Relaxed structures from a DFT study of the reaction O-Fe(C5H5)* + N2H4 → O-Fe(NHNH2)* + CpH (co-reactant's ligand exchange; following O-H* + FeCp2 → O-Fe(C5H5)* + CpH; the grafted Fe is bonded to one O and one OH of the surface) on α-cristobalite SiO2(101) with 4.9 single silanols per nm²

They can include metastable forms and reference structures, such as a clean host or a free molecule. Learned potentials proposed many of the starting structures, and made any amorphous part.

A slab (FeH18N2O64Si32), relaxed in r2SCAN+rVV10 with the first 40 atoms held:
117
Lattice="12.8567 0 0 -2.0524 12.6918 0 0 0 25" pbc="T T F"
H 7.08 2.814 6
H 3.353 5.987 6
H -0.375 9.16 6
H 8.755 12.333 6
H 1.73 0.184 6.474
H 10.859 3.357 6.474
H 7.132 6.53 6.474
H 3.405 9.703 6.474
O 5.86 1.102 7.332
O 2.133 4.275 7.332
O 11.262 7.448 7.332
O 7.535 10.621 7.332
Si 6.589 2.542 7.355
Si 2.862 5.715 7.355
Si -0.866 8.888 7.355
Si 8.264 12.061 7.355
Si 2.254 0.295 7.843
O 9.267 0.518 7.774
Si 11.383 3.467 7.843
O 5.539 3.691 7.774
Si 7.656 6.64 7.843
O 1.812 6.864 7.774
Si 3.929 9.813 7.843
O 10.941 10.037 7.774
O 0 2.816 7.898
O 9.129 5.989 7.898
O 5.402 9.162 7.898
O 1.675 12.335 7.898
Si 5.232 0.017 8.345
O 2.383 1.84 8.29
Si 1.505 3.19 8.345
O 11.512 5.013 8.29
Si 10.634 6.363 8.345
O 7.785 8.186 8.29
Si 6.907 9.536 8.345
O 4.058 11.358 8.29
O 7.806 2.577 8.414
O 4.078 5.75 8.414
O 0.351 8.923 8.414
O 9.481 12.096 8.414
Si 9.104 1.721 8.847
Si 5.379 4.895 8.848
O 10.408 2.673 8.865
O 6.682 5.847 8.864
Si 1.65 8.067 8.854
O 2.957 9.015 8.861
Si 10.778 11.236 8.859
O -0.779 12.197 8.861
O 5.279 0.65 9.831
O 1.517 3.791 9.846
O 10.665 6.988 9.832
O 6.927 10.182 9.822
O 8.881 1.157 10.345
O 5.183 4.329 10.347
O 1.457 7.492 10.351
O 10.571 10.666 10.355
O 1.692 11.649 11.122
Si 4.531 0.352 11.229
O 9.213 5.298 11.225
O 5.5 8.481 11.221
O 0.012 2.151 11.277
Si 0.849 3.537 11.288
Si 9.994 6.719 11.267
Si 6.27 9.904 11.262
O 3.564 1.604 11.567
O -0.145 4.767 11.632
O 8.967 7.913 11.614
O 5.231 11.094 11.618
Si 9.362 1.334 11.876
Si 5.661 4.526 11.879
Si 1.94 7.75 11.88
Si 11.074 10.836 11.893
O 10.813 0.678 12.093
O 7.131 3.903 12.111
O 3.403 7.101 12.119
O -0.318 10.222 12.091
O 9.51 2.892 12.298
O 5.773 6.083 12.292
O 2.058 9.298 12.257
O -1.714 12.402 12.299
O 5.662 0.324 12.422
Si 12.355 1.074 12.387
O 1.999 3.51 12.431
Si 8.675 4.273 12.363
O 11.141 6.702 12.41
Si 4.946 7.47 12.369
O 7.433 9.926 12.382
Si 1.217 10.698 12.399
Si 3.369 2.706 12.736
Si -0.342 5.919 12.748
Si 8.745 9.053 12.749
Si 5.001 12.224 12.744
O 8.272 0.585 12.814
O 4.615 3.726 12.815
O 0.895 6.944 12.833
O 10.021 10.033 12.834
O 1.474 11.455 13.742
O 8.867 4.979 13.827
O 5.145 8.188 13.821
O -0.253 1.686 13.875
H 12.376 2.607 14.037
O 3.308 1.976 14.196
H 9.747 4.906 14.212
O -0.559 5.154 14.183
H 6.053 8.218 14.153
O 8.38 8.33 14.164
H 4.635 10.592 14.233
O 4.765 11.55 14.216
H 8.679 7.422 14.277
Fe 4.706 0.081 14.52
H 2.478 1.567 14.473
H -0.065 5.487 14.936
N 5.539 1.107 15.96
H 5.358 2.094 16.11
N 4.414 0.306 16.375
H 6.437 0.851 16.358
H 2.732 12.246 16.958

A slab (FeH18N2O64Si32, net moment 2 μB), relaxed in r2SCAN+rVV10 with the first 40 atoms held:
117
Lattice="12.8567 0 0 -2.0524 12.6918 0 0 0 25" pbc="T T F"
H 7.08 2.814 6
H 3.353 5.987 6
H -0.375 9.16 6
H 8.755 12.333 6
H 1.73 0.184 6.474
H 10.859 3.357 6.474
H 7.132 6.53 6.474
H 3.405 9.703 6.474
O 5.86 1.102 7.332
O 2.133 4.275 7.332
O 11.262 7.448 7.332
O 7.535 10.621 7.332
Si 6.589 2.542 7.355
Si 2.862 5.715 7.355
Si -0.866 8.888 7.355
Si 8.264 12.061 7.355
Si 2.254 0.295 7.843
O 9.267 0.518 7.774
Si 11.383 3.467 7.843
O 5.539 3.691 7.774
Si 7.656 6.64 7.843
O 1.812 6.864 7.774
Si 3.929 9.813 7.843
O 10.941 10.037 7.774
O 0 2.816 7.898
O 9.129 5.989 7.898
O 5.402 9.162 7.898
O 1.675 12.335 7.898
Si 5.232 0.017 8.345
O 2.383 1.84 8.29
Si 1.505 3.19 8.345
O 11.512 5.013 8.29
Si 10.634 6.363 8.345
O 7.785 8.186 8.29
Si 6.907 9.536 8.345
O 4.058 11.358 8.29
O 7.806 2.577 8.414
O 4.078 5.75 8.414
O 0.351 8.923 8.414
O 9.481 12.096 8.414
Si 5.381 4.896 8.845
Si 1.65 8.061 8.846
Si 9.1 1.718 8.852
O 10.408 2.668 8.868
O 6.682 5.851 8.862
O 2.951 9.019 8.862
Si 10.783 11.237 8.862
O -0.777 12.198 8.862
O 5.179 0.681 9.822
O 1.539 3.807 9.834
O 10.674 6.985 9.834
O 6.955 10.203 9.811
O 5.214 4.332 10.345
O 1.47 7.407 10.31
O 8.854 1.156 10.351
O 10.623 10.673 10.369
O 9.275 5.27 11.247
O 5.509 8.51 11.173
Si 6.301 9.916 11.248
Si 4.578 0.461 11.308
O 0.123 2.151 11.312
Si 0.904 3.569 11.293
Si 10.028 6.705 11.28
O 1.763 11.739 11.351
O -0.14 4.771 11.606
O 8.993 7.891 11.633
O 5.262 11.098 11.616
O 3.604 1.662 11.774
Si 1.992 7.677 11.818
Si 9.414 1.299 11.862
Si 5.719 4.572 11.862
Si -1.731 10.841 11.909
O 10.884 0.663 11.956
O 7.171 3.904 12.104
O 3.463 7.049 12.064
O 2.117 9.244 12.084
O -0.26 10.238 12.138
O 5.891 6.139 12.225
O 5.856 0.519 12.317
O 9.535 2.85 12.313
Si 4.993 7.477 12.315
O -1.671 12.399 12.341
Si 12.394 1.075 12.378
O 2.05 3.641 12.424
Si 8.717 4.243 12.375
O 11.181 6.71 12.42
O 7.463 9.917 12.369
Si 1.302 10.607 12.448
Si -0.305 5.913 12.739
Si 8.779 9.05 12.747
Si 5.041 12.267 12.699
O 4.649 3.881 12.833
O 0.956 6.914 12.812
O 10.063 10.021 12.829
O 8.414 0.485 12.86
Si 3.401 2.851 12.867
O 8.906 4.932 13.846
O 5.172 8.21 13.769
O 12.474 1.682 13.881
O 1.643 11.027 13.925
H 12.347 2.628 14
H 6.073 8.198 14.121
H 4.686 10.571 14.143
O 4.575 11.535 14.122
H 9.788 4.867 14.23
O -0.532 5.183 14.189
O 8.404 8.355 14.175
H 8.738 7.464 14.319
O 3.29 2.427 14.403
H 3.075 1.574 14.848
H 0.197 5.23 14.812
Fe 2.724 12.159 14.882
H 5.03 1.855 15.874
N 3.656 0.383 16.026
N 4.983 0.89 16.194
H 1.318 12.568 16.862
H 5.403 0.771 17.108

A slab (FeH18N2O64Si32, net moment 4 μB), relaxed in r2SCAN+rVV10 with the first 40 atoms held:
117
Lattice="12.8567 0 0 -2.0524 12.6918 0 0 0 25" pbc="T T F"
H 7.08 2.814 6
H 3.353 5.987 6
H -0.375 9.16 6
H 8.755 12.333 6
H 1.73 0.184 6.474
H 10.859 3.357 6.474
H 7.132 6.53 6.474
H 3.405 9.703 6.474
O 5.86 1.102 7.332
O 2.133 4.275 7.332
O 11.262 7.448 7.332
O 7.535 10.621 7.332
Si 6.589 2.542 7.355
Si 2.862 5.715 7.355
Si -0.866 8.888 7.355
Si 8.264 12.061 7.355
Si 2.254 0.295 7.843
O 9.267 0.518 7.774
Si 11.383 3.467 7.843
O 5.539 3.691 7.774
Si 7.656 6.64 7.843
O 1.812 6.864 7.774
Si 3.929 9.813 7.843
O 10.941 10.037 7.774
O 0 2.816 7.898
O 9.129 5.989 7.898
O 5.402 9.162 7.898
O 1.675 12.335 7.898
Si 5.232 0.017 8.345
O 2.383 1.84 8.29
Si 1.505 3.19 8.345
O 11.512 5.013 8.29
Si 10.634 6.363 8.345
O 7.785 8.186 8.29
Si 6.907 9.536 8.345
O 4.058 11.358 8.29
O 7.806 2.577 8.414
O 4.078 5.75 8.414
O 0.351 8.923 8.414
O 9.481 12.096 8.414
Si 9.106 1.72 8.847
O 10.409 2.675 8.865
Si 5.379 4.893 8.855
O 6.682 5.846 8.864
Si 1.65 8.069 8.859
O 2.957 9.016 8.861
Si 10.776 11.235 8.85
O -0.78 12.195 8.864
O 5.275 0.648 9.829
O 1.507 3.807 9.838
O 10.664 7.01 9.82
O 6.93 10.179 9.822
O 8.917 1.143 10.344
O 10.54 10.646 10.334
O 5.197 4.329 10.362
O 1.459 7.525 10.368
O 9.222 5.336 11.227
O 5.494 8.507 11.244
O 1.713 11.674 11.187
Si 4.582 0.368 11.258
O 0.058 2.189 11.338
Si 0.862 3.595 11.295
Si 9.988 6.763 11.256
Si 6.266 9.932 11.266
O 3.601 1.62 11.582
O -0.128 4.819 11.639
O 8.953 7.953 11.591
O 5.246 11.136 11.6
Si 9.381 1.356 11.877
Si 5.68 4.537 11.896
Si 1.932 7.767 11.905
Si 11.062 10.822 11.857
O -0.33 10.199 12.023
O 10.839 0.707 12.138
O 7.156 3.939 12.143
O 3.397 7.126 12.136
O -1.696 12.393 12.24
O 9.534 2.92 12.25
O 5.76 6.097 12.294
O 2.048 9.317 12.312
O 5.716 0.349 12.419
Si 12.39 1.073 12.381
O 2.046 3.594 12.402
Si 8.708 4.302 12.37
O 11.14 6.789 12.391
Si 4.943 7.489 12.387
O 7.432 9.958 12.384
Si 1.179 10.696 12.4
Si 3.38 2.737 12.722
Si 8.736 9.076 12.743
O 8.301 0.622 12.824
O 4.651 3.718 12.849
Si -0.378 5.966 12.759
O 0.885 6.96 12.849
O 10.021 10.052 12.834
Si 5.034 12.244 12.765
O 8.944 4.979 13.835
O 5.143 8.187 13.845
O 1.298 11.443 13.781
O -0.172 1.723 13.865
O 3.103 1.977 14.16
H 9.859 4.971 14.151
O -0.745 5.276 14.192
H 6.052 8.232 14.172
O 8.377 8.352 14.157
O 4.965 11.542 14.225
H 8.732 7.47 14.309
H 4.683 10.621 14.262
H 2.158 1.9 14.352
H -0.181 4.565 14.505
H 12.364 1.213 14.614
Fe 4.051 0.055 14.915
H 6.634 0.884 15.565
N 5.705 1.291 15.572
H 5.758 2.292 15.729
N 4.803 0.661 16.522
H 5.323 0.203 17.261

A slab (FeH18N2O64Si32), relaxed in r2SCAN+rVV10 with the first 40 atoms held:
117
Lattice="12.8567 0 0 -2.0524 12.6918 0 0 0 25" pbc="T T F"
H 7.08 2.814 6
H 3.353 5.987 6
H -0.375 9.16 6
H 8.755 12.333 6
H 1.73 0.184 6.474
H 10.859 3.357 6.474
H 7.132 6.53 6.474
H 3.405 9.703 6.474
O 5.86 1.102 7.332
O 2.133 4.275 7.332
O 11.262 7.448 7.332
O 7.535 10.621 7.332
Si 6.589 2.542 7.355
Si 2.862 5.715 7.355
Si -0.866 8.888 7.355
Si 8.264 12.061 7.355
Si 2.254 0.295 7.843
O 9.267 0.518 7.774
Si 11.383 3.467 7.843
O 5.539 3.691 7.774
Si 7.656 6.64 7.843
O 1.812 6.864 7.774
Si 3.929 9.813 7.843
O 10.941 10.037 7.774
O 0 2.816 7.898
O 9.129 5.989 7.898
O 5.402 9.162 7.898
O 1.675 12.335 7.898
Si 5.232 0.017 8.345
O 2.383 1.84 8.29
Si 1.505 3.19 8.345
O 11.512 5.013 8.29
Si 10.634 6.363 8.345
O 7.785 8.186 8.29
Si 6.907 9.536 8.345
O 4.058 11.358 8.29
O 7.806 2.577 8.414
O 4.078 5.75 8.414
O 0.351 8.923 8.414
O 9.481 12.096 8.414
Si 9.108 1.721 8.848
O 10.407 2.678 8.864
Si 5.379 4.896 8.851
O 6.681 5.85 8.862
Si 1.649 8.062 8.852
O 2.952 9.018 8.862
Si 10.778 11.235 8.855
O -0.779 12.195 8.861
O 1.51 3.82 9.826
O 10.654 7.009 9.821
O 6.945 10.184 9.818
O 5.234 0.637 9.853
O 8.927 1.146 10.349
O 1.453 7.446 10.329
O 10.567 10.654 10.346
O 5.204 4.338 10.356
O 0.021 2.173 11.25
O 9.178 5.361 11.232
O 5.436 8.532 11.193
Si 6.251 9.927 11.241
O 1.617 11.707 11.198
Si 4.493 0.394 11.272
Si 0.822 3.583 11.261
Si 9.971 6.774 11.257
O -0.19 4.803 11.581
O 8.95 7.982 11.582
O 5.237 11.149 11.556
O 3.583 1.661 11.678
Si 9.376 1.38 11.886
Si 5.657 4.581 11.891
Si 1.91 7.71 11.863
Si 11.05 10.853 11.884
O 3.385 7.098 12.13
O -0.359 10.21 12.124
O 10.828 0.756 12.193
O 7.12 3.96 12.175
O 2.029 9.277 12.167
O -1.702 12.427 12.24
O 9.489 2.944 12.255
O 5.785 6.151 12.258
Si 12.392 1.115 12.388
O 1.971 3.602 12.392
Si 8.672 4.33 12.381
O 11.121 6.787 12.394
Si 4.92 7.51 12.351
O 7.381 9.943 12.393
Si 1.186 10.653 12.397
O 5.634 0.287 12.469
Si -0.406 5.927 12.73
Si 8.716 9.091 12.741
Si 5.021 12.242 12.713
O 8.262 0.627 12.802
Si 3.326 2.816 12.805
O 4.587 3.833 12.833
O 0.863 6.921 12.818
O 9.97 10.1 12.834
O 8.93 5.009 13.843
O 5.139 8.249 13.795
O 1.488 11.283 13.807
O -0.207 1.782 13.855
H 9.851 4.99 14.145
O -0.756 5.2 14.149
H 6.046 8.221 14.132
O 8.363 8.351 14.15
H 0.702 1.735 14.182
H 4.783 10.545 14.174
O 4.797 11.515 14.17
O 3.042 2.228 14.277
H -0.339 4.349 14.322
H 8.72 7.467 14.287
Fe 2.736 12.521 14.486
H 3.852 2.063 14.866
N 5.101 1.298 15.635
H 5.934 1.649 16.096
N 4.484 0.241 16.388
H 3.578 0.5 16.765
H 3.007 12.517 17.112

A slab (FeH18N2O64Si32, net moment 4 μB), relaxed in r2SCAN+rVV10 with the first 40 atoms held:
117
Lattice="12.8567 0 0 -2.0524 12.6918 0 0 0 25" pbc="T T F"
H 7.08 2.814 6
H 3.353 5.987 6
H -0.375 9.16 6
H 8.755 12.333 6
H 1.73 0.184 6.474
H 10.859 3.357 6.474
H 7.132 6.53 6.474
H 3.405 9.703 6.474
O 5.86 1.102 7.332
O 2.133 4.275 7.332
O 11.262 7.448 7.332
O 7.535 10.621 7.332
Si 6.589 2.542 7.355
Si 2.862 5.715 7.355
Si -0.866 8.888 7.355
Si 8.264 12.061 7.355
Si 2.254 0.295 7.843
O 9.267 0.518 7.774
Si 11.383 3.467 7.843
O 5.539 3.691 7.774
Si 7.656 6.64 7.843
O 1.812 6.864 7.774
Si 3.929 9.813 7.843
O 10.941 10.037 7.774
O 0 2.816 7.898
O 9.129 5.989 7.898
O 5.402 9.162 7.898
O 1.675 12.335 7.898
Si 5.232 0.017 8.345
O 2.383 1.84 8.29
Si 1.505 3.19 8.345
O 11.512 5.013 8.29
Si 10.634 6.363 8.345
O 7.785 8.186 8.29
Si 6.907 9.536 8.345
O 4.058 11.358 8.29
O 7.806 2.577 8.414
O 4.078 5.75 8.414
O 0.351 8.923 8.414
O 9.481 12.096 8.414
Si 9.109 1.721 8.85
O 10.407 2.678 8.864
Si 5.378 4.894 8.854
O 6.681 5.849 8.862
Si 1.649 8.062 8.852
O 2.952 9.02 8.862
Si 10.779 11.236 8.854
O -0.776 12.193 8.862
O 5.218 0.646 9.842
O 1.516 3.843 9.814
O 10.655 7.008 9.822
O 6.942 10.184 9.82
O 1.46 7.452 10.333
O 10.567 10.657 10.345
O 8.939 1.146 10.354
O 5.201 4.337 10.362
O 0.075 2.176 11.243
O 9.183 5.361 11.238
O 5.449 8.528 11.205
Si 6.258 9.927 11.248
Si 4.527 0.432 11.289
Si 0.843 3.604 11.254
Si 9.977 6.774 11.259
O 1.675 11.726 11.288
O -0.193 4.804 11.575
O 8.959 7.985 11.586
O 5.242 11.144 11.575
O 3.582 1.677 11.679
Si 9.414 1.377 11.886
Si 5.661 4.568 11.899
Si 1.92 7.703 11.867
Si 11.062 10.858 11.878
O 3.396 7.095 12.135
O -0.345 10.21 12.103
O 10.877 0.776 12.179
O 7.128 3.951 12.17
O 2.04 9.27 12.184
O -1.67 12.427 12.238
O 9.501 2.942 12.257
O 5.791 6.139 12.266
O 5.724 0.404 12.416
Si 12.441 1.127 12.386
O 2.001 3.66 12.371
Si 8.678 4.325 12.382
O 11.127 6.789 12.396
Si 4.933 7.502 12.359
O 7.395 9.949 12.395
Si 1.191 10.636 12.422
Si -0.401 5.924 12.73
Si 8.729 9.097 12.743
Si 5.04 12.274 12.698
O 8.338 0.59 12.82
Si 3.319 2.825 12.813
O 0.871 6.915 12.819
O 9.986 10.104 12.834
O 4.605 3.816 12.857
O -0.149 1.795 13.847
O 8.931 5.001 13.846
O 5.16 8.236 13.805
O 1.45 11.202 13.877
O -0.751 5.193 14.146
H 6.065 8.187 14.144
H 0.77 1.781 14.158
H 9.85 4.978 14.152
O 8.377 8.363 14.155
H 4.876 10.598 14.217
O 4.726 11.553 14.156
O 2.957 2.225 14.258
H -0.329 4.345 14.321
H 8.75 7.486 14.302
Fe 2.683 12.337 14.64
H 3.719 1.923 14.876
N 4.994 1.272 15.626
H 5.73 1.932 15.855
N 4.719 0.358 16.722
H 5.532 0.186 17.302
H 3.962 0.697 17.306

A slab (FeH18N2O64Si32, net moment 4 μB), relaxed in r2SCAN+rVV10 with the first 40 atoms held:
117
Lattice="12.8567 0 0 -2.0524 12.6918 0 0 0 25" pbc="T T F"
H 7.08 2.814 6
H 3.353 5.987 6
H -0.375 9.16 6
H 8.755 12.333 6
H 1.73 0.184 6.474
H 10.859 3.357 6.474
H 7.132 6.53 6.474
H 3.405 9.703 6.474
O 5.86 1.102 7.332
O 2.133 4.275 7.332
O 11.262 7.448 7.332
O 7.535 10.621 7.332
Si 6.589 2.542 7.355
Si 2.862 5.715 7.355
Si -0.866 8.888 7.355
Si 8.264 12.061 7.355
Si 2.254 0.294 7.843
O 9.266 0.518 7.774
Si 11.383 3.467 7.843
O 5.539 3.691 7.774
Si 7.656 6.64 7.843
O 1.812 6.864 7.774
Si 3.929 9.813 7.843
O 10.942 10.037 7.774
O 0 2.816 7.898
O 9.129 5.989 7.898
O 5.402 9.162 7.898
O 1.675 12.335 7.898
Si 5.232 0.017 8.345
O 2.383 1.84 8.29
Si 1.505 3.19 8.345
O 11.512 5.013 8.29
Si 10.634 6.363 8.345
O 7.785 8.186 8.29
Si 6.907 9.536 8.345
O 4.058 11.358 8.29
O 7.806 2.577 8.414
O 4.078 5.75 8.414
O 0.351 8.923 8.414
O 9.48 12.096 8.414
Si 9.102 1.72 8.847
Si 5.379 4.894 8.848
O 10.41 2.669 8.866
O 6.681 5.849 8.863
Si 1.649 8.065 8.861
O 2.955 9.016 8.864
Si 10.775 11.239 8.853
O -0.773 12.188 8.867
O 5.257 0.626 9.839
O 1.57 3.799 9.835
O 10.688 6.999 9.827
O 6.926 10.171 9.828
O 8.864 1.162 10.341
O 5.2 4.313 10.342
O 1.449 7.513 10.369
O 10.525 10.697 10.355
O 0.151 2.09 11.248
O 9.256 5.284 11.193
Si 4.632 0.359 11.302
Si 0.928 3.512 11.279
Si 10.031 6.705 11.263
O 5.48 8.509 11.252
Si 6.28 9.917 11.281
O 1.795 11.636 11.301
O -0.123 4.701 11.59
O 9.001 7.889 11.624
O 3.623 1.575 11.657
O 5.281 11.125 11.652
Si 9.409 1.338 11.851
Si 5.701 4.533 11.865
Si 1.93 7.684 11.91
Si 11.056 10.825 11.877
O 10.877 0.684 11.962
O -0.329 10.193 11.98
O 7.173 3.908 12.093
O 3.409 7.066 12.104
O 5.815 6.098 12.24
O 9.564 2.895 12.271
Si 8.718 4.269 12.34
O 5.8 0.386 12.42
Si 12.391 1.072 12.35
O 2.072 3.539 12.421
O 11.182 6.673 12.404
Si 4.949 7.457 12.37
O 2.016 9.226 12.372
O 7.461 9.894 12.386
Si 1.178 10.616 12.42
O -1.688 12.372 12.37
Si -0.342 5.817 12.74
O 8.397 0.579 12.848
Si 3.43 2.719 12.795
O 4.663 3.763 12.827
O 0.906 6.834 12.845
Si 8.767 9.022 12.759
O 10.042 10.013 12.846
Si 5.089 12.254 12.803
O 12.487 1.806 13.804
O 8.918 4.987 13.798
O 5.101 8.104 13.853
O 1.242 11.29 13.869
H -0.575 4.048 14.026
O -0.615 5.009 14.144
H 9.822 4.977 14.137
O 3.263 2.034 14.241
H 8.647 7.356 14.235
H 6 8.266 14.165
O 8.444 8.298 14.182
O 4.983 11.599 14.279
H 4.399 10.842 14.379
Fe 2.764 0.205 14.545
H 0.146 1.288 14.49
H 2.279 2.532 15.302
N 1.286 0.887 15.726
H 0.692 2.862 15.917
N 1.525 2.281 16.042
H 0.821 0.462 16.52
H 1.907 2.429 16.975

A slab (FeH18N2O64Si32, net moment 4 μB), relaxed in r2SCAN+rVV10 with the first 40 atoms held:
117
Lattice="12.8567 0 0 -2.0524 12.6918 0 0 0 25" pbc="T T F"
H 7.08 2.814 6
H 3.353 5.987 6
H -0.375 9.16 6
H 8.755 12.333 6
H 1.73 0.184 6.474
H 10.859 3.357 6.474
H 7.132 6.53 6.474
H 3.405 9.703 6.474
O 5.86 1.102 7.332
O 2.133 4.275 7.332
O 11.262 7.448 7.332
O 7.535 10.621 7.332
Si 6.589 2.542 7.355
Si 2.862 5.715 7.355
Si -0.866 8.888 7.355
Si 8.264 12.061 7.355
Si 2.254 0.294 7.843
O 9.266 0.518 7.774
Si 11.383 3.467 7.843
O 5.539 3.691 7.774
Si 7.656 6.64 7.843
O 1.812 6.864 7.774
Si 3.929 9.813 7.843
O 10.942 10.037 7.774
O 0 2.816 7.898
O 9.129 5.989 7.898
O 5.402 9.162 7.898
O 1.675 12.335 7.898
Si 5.232 0.017 8.345
O 2.383 1.84 8.29
Si 1.505 3.19 8.345
O 11.512 5.013 8.29
Si 10.634 6.363 8.345
O 7.785 8.186 8.29
Si 6.907 9.536 8.345
O 4.058 11.358 8.29
O 7.806 2.577 8.414
O 4.078 5.75 8.414
O 0.351 8.923 8.414
O 9.48 12.096 8.414
Si 5.378 4.894 8.848
Si 9.1 1.715 8.851
O 10.407 2.668 8.866
O 6.681 5.848 8.866
Si 1.648 8.065 8.857
O 2.956 9.014 8.864
Si 10.78 11.247 8.856
O -0.767 12.19 8.863
O 5.266 0.668 9.817
O 1.575 3.798 9.837
O 10.647 6.984 9.836
O 6.941 10.154 9.833
O 8.862 1.117 10.332
O 5.183 4.318 10.346
O 1.429 7.504 10.357
O 10.571 10.763 10.385
O 0.128 2.057 11.173
O 1.901 11.554 11.188
Si 4.647 0.319 11.258
Si 0.891 3.48 11.258
O 9.262 5.291 11.289
Si 10.036 6.716 11.306
O 5.526 8.468 11.277
Si 6.317 9.884 11.291
O 3.557 1.463 11.64
O -0.124 4.682 11.595
O 5.286 11.076 11.645
O 9.034 7.92 11.691
Si 9.417 1.276 11.843
O 10.889 0.622 11.949
Si 5.706 4.486 11.866
Si 1.944 7.639 11.888
Si -1.75 10.902 11.907
O 3.43 7.023 12.021
O -0.272 10.278 12.02
O 7.17 3.853 12.064
O 9.549 2.836 12.236
O 5.787 6.03 12.32
O 5.822 0.412 12.363
Si 12.371 1.122 12.362
O 2.042 3.444 12.412
Si 8.714 4.214 12.374
O 11.231 6.695 12.394
Si 4.957 7.414 12.372
O 2.046 9.181 12.362
O 7.489 9.894 12.4
Si 1.278 10.607 12.372
O -1.634 12.447 12.453
Si 3.408 2.656 12.711
O 8.417 0.488 12.848
O 4.67 3.647 12.802
Si -0.33 5.798 12.755
O 0.949 6.787 12.839
Si 8.828 9.079 12.813
Si 5.067 12.222 12.769
O 10.094 10.083 12.856
O 12.384 2.019 13.69
O 1.474 11.381 13.759
O 8.825 4.817 13.875
O 5.174 8.005 13.871
H 4.972 8.931 14.044
H -0.58 4.047 14.064
O 3.262 1.938 14.212
O -0.614 5.015 14.152
H 9.701 5.044 14.204
O 4.762 11.523 14.209
O 8.686 8.47 14.304
H 3.815 11.449 14.39
H 7.9 7.946 14.484
Fe 0.303 12.588 14.53
H -0.132 1.842 14.66
H 4.009 2.105 14.795
N 1.217 0.384 15.927
H 1.367 2.371 15.926
N 0.606 1.699 15.972
H -1.554 12.419 16.211
H 0.171 1.834 16.881
